Computed values

1. otherwise uncovered (11$\bar{2}$0) surface of InN, reaction NH3(g) + Cl* → NH2* + HCl(g) (exchange with a surface group; the molecule's H atom bonds to the surface group's Cl atom, and the rest of the molecule stays on the surface) at a surface In atom, H on an adjacent N, 1.40 nm² surface cell: HSE06-D3(BJ)//r2SCAN+rVV10 (remark: not checked against measurements; the reference surface relaxed to a lower form; the surface rearranged as it relaxed) adsorption energy before reaction, E(adsorbed) − E(separated) -1.76 eV, net reaction energy including product desorption, from separated reactants to separated products 1.41 eV
2. MoOCl* → MoO* + Cl* on Si-terminated Mo$_3$Si(110) with 14.8 Si/nm² preadsorbed, 1.35 nm² surface supercell: harmonic transition-state theory on r2SCAN+rVV10//rev-vdW-DF2 (remark: the same calculation in rev-vdW-DF2 missed its lab check on clean surfaces' barriers; the surface itself rearranges; an adsorbed state may be short-lived; the layer rearranges into a higher form than its reference, and a lower one may exist; the layer has a lower arrangement that the search missed) log10(k$_{rev}$/s⁻¹) at 300 °C, per site at unit coverages 11.5
3. lone Al adatom at a square-microfaceted A step on Mg(0001): transition-state theory on PBEsol with r2SCAN+rVV10's prefactor (remark: the same calculation in r2SCAN+rVV10 missed its lab check on barriers; the adatom is metastable, as it's lower once it enters or rearranges the surface; the prefactor is assumed, and may be tenfold off) per-path rate constant for interlayer exchange down the step at 25 °C 4.6e+10 s⁻¹, per-path rate constant for interlayer exchange down the step at 100 °C 1e+11 s⁻¹
4. antipolar orthorhombic Pbca HfO$_2$ with a barium cation fraction of 6.25% and a compensating oxygen-vacancy concentration of 3.12% of O sites, epitaxially strained to the (001) plane of the polar phase at 0% biaxial strain, in its own lowest-energy orientation, single Hf$_{30}$Ba$_2$O$_{62}$ SQS: r2SCAN+rVV10 CN_eff(Ba) 7.1, mean bond length around Ba 2.629 Å, CN_eff(Hf) 6.5, mean bond length around Hf 2.128 Å, CN_eff(O) 3.2, mean bond length around O 2.128 Å
5. wurtzite AlN [P6$_3$mc, No. 186], substitutional O on the N site neighboring substitutional Si on the Al site, charge -1, spin 1/2, about Cs symmetry, nucleus: N with 4 Al at 1.88 to 1.90 Å, 3.62 Å from the atom with the most spin, mean of 2 alike: PBEsol on HSE06 geometries isotropic ¹⁴N hfcc 17.2 MHz, axial part b of the ¹⁴N hyperfine interaction (A∥ = a$_{iso}$ + 2b) 1.12 MHz, e²Qq/h (¹⁴N) -0.21 MHz, N↑ − N↓ in the atom's Voronoi cell 0.032 electrons
6. amorphous gallium-zinc oxide (2:1 Ga:Zn), Zn atom (bonded to 4 O; 3.79 Å from the defect) at interstitial H (charge -1; as H on metal; nearest metals Zn at 1.7 Å, Ga at 1.7 Å, Ga at 3.2 Å, Ga at 3.3 Å and Ga at 3.4 Å): r²SCAN (remark: such values missed their lab check; a learned potential made the glass; usually not the lowest form at this charge; includes a lasting rearrangement of the glass) zinc-67 quadrupolar coupling C_Q -17.0 MHz, asymmetry parameter η of the electric field gradient tensor 0.26
7. wurtzite GaN, substitutional O on the N site neighboring a N monovacancy, charge +1, spin 1/2, about Cs symmetry, nucleus: Ga with 2 N at 1.96 Å and 1 O at 2.10 Å, with the most spin: PBEsol on HSE06 geometries (remark: the isotropic part lacks core polarization) ⁶⁹Ga isotropic hyperfine coupling 1615 MHz, ⁶⁹Ga anisotropic hyperfine parameter b (A∥ = a + 2b) 34.2 MHz
8. Ir [Fm$\bar{3}$m, No. 225], Ru-O complex (substitutional Ru and off-center substitutional O on two Ir sites), 108-site supercell, pair separation 2.96 Å, lattice-site separation 2.72 Å, 1 common host neighbor, O coordinated by 3 Ir: RPBE on rescaled r2SCAN geometries (remark: the same calculation in r2SCAN missed its lab check on indium's pairs in Cu and Ag; may include binding to the vacancy beside O) binding energy of the complex (positive if association is favoured) -0.095 eV
9. a bilayer of HfSSe (S-Hf-Se from the bottom) on ZrS2 in AbC BaC stacking, sites lettered from the bottom, anions in capitals, strained to a common lattice: optB86b-vdW (remark: not checked against measurements) out-of-plane potential difference (top minus bottom, in vacuum) -16.8 mV, rigid-layer shear (C) mode frequency 14.3 cm⁻¹, rigid-layer LBM frequency 34.5 cm⁻¹
10. molybdenum (110) (clean starting surface, added sulfur coverage 14.3 nm⁻²), recoil ejection of S from the surface, outermost S coordinated to 1 Mo of the surface, one run after a 6.231 eV kick straight out along the normal, lateral cell area 0.84 nm², 0 K: r2SCAN molecular dynamics vertical rise Δz of S at 8.89 fs 0.53 Å, vertical rise Δz of S at 19.31 fs 1.05 Å, vertical rise Δz of S at 31.59 fs 1.56 Å, vertical rise Δz of S at 45.98 fs 2.04 Å, vertical rise Δz of S at 65.74 fs 2.55 Å, vertical rise Δz of S at 92.46 fs 3.06 Å
11. monoclinic ZrO$_2$ [P2$_1$/c, No. 14], substitutional Pt on the Zr site, charge -1, spin 1/2, about C1 symmetry, nucleus: O with 2 Zr at 1.99 to 2.07 Å and 1 Pt at 2.28 Å, 2.28 Å from the atom with the most spin: HSE06 (remark: this charge is never the stable one) site-projected net spin of p character (PAW sphere) 0.096 electrons
12. CoAl [Pm$\bar{3}$m, No. 221], C atoms randomly occupying interstitial sites, concentration of 2.8 per 100 lattice sites, magnetic moments initialized parallel: PBEsol shortest C–C distance 3.46 Å, minimum interatomic distance r$_{min}$ for C-Al pairs 2.03 Å, minimum interatomic distance r$_{min}$ for C-Co pairs 1.70 Å, shortest Al–Al distance 2.71 Å, minimum interatomic distance r$_{min}$ for Al-Co pairs 2.33 Å, shortest Co–Co distance 2.60 Å
13. SiF4 adsorbed on bare Al(111), coverage 0.91 per nm², intact: r2SCAN+rVV10 slab deformation energy 0.00 eV, molecular deformation energy on adsorption 0.00 eV, interaction energy of the deformed adsorbate and surface -0.21 eV, change in nonlocal dispersion energy on adsorption -0.14 eV, ΔE$_{ZPE}$ on adsorption 0.00 eV, highest-frequency harmonic mode of the adsorbate 1022 cm⁻¹
14. CO on H-terminated Ge(110), all top-layer Ge dangling bonds capped by H, adsorbed as the whole molecule, 0.74 per square nanometre: RPBE-D3//r2SCAN+rVV10 (remark: not checked against measurements) E$_{slab}$+ads − E$_{slab}$ − E$_{ads}$,free -0.11 eV
15. CO$_2$ on mono-F-terminated Si(100)-(2×1), both dimer atoms carrying one F each, adsorbed as the whole molecule, 0.85 per square nanometre: r2SCAN+rVV10 in VASP (remark: not checked against measurements; at best metastable, as a reacted form is lower in r2SCAN+rVV10) E$_{slab}$+ads − E$_{slab}$ − E$_{ads}$,free -0.39 eV
16. zircon-type ZrSiO$_4$, substitutional P on the Si site neighboring substitutional P on the Si site, charge +1, spin 1/2, about Cs symmetry, nucleus: Zr with 8 O at 2.18 to 2.37 Å, with the most spin: PBEsol on HSE06 geometries (remark: not checked against measurements; this charge is never the stable one) ⁹¹Zr quadrupole coupling constant C$_Q$ -47.8 MHz